According to ωB97M(2)//PBE0-D3(BJ), the gas-phase reaction InEt2(hmds) + HF → InEtF(hmds) + C2H6 (hmds: bis(trimethylsilyl)amido) (remark: not checked against measurements; the barrier from the reactants' complex may be much higher) has a H_TS − ΣH(separated reactants) at 298 K, one step of 17.6 kJ/mol.